First-principles data

Within r2SCAN meta-GGA, cubic FeRhPtCu in F-43m is found to have a formation energy from the elements of -0.23 eV/atom.

cubic cesium titanium(IV) iodide in Fm-3m was studied in r2SCAN+rVV10, where its mass per unit volume equals 4.80 g/cm³, its E_compound − E_competing phases equals -60 meV per atom and its E_coh equals 3.02 eV/atom.

hexagonal BaCuSb in P6_3/mmc was studied in r2SCAN+rVV10, where its calculated energy gap equals 0.00 eV.

Within a test of r2SCAN's magnetic order (no splitting calculated), orthorhombic CsCo2ClF5 in Ima2 is found to have an average altermagnetic spin splitting (HSE06) of 0.000 eV.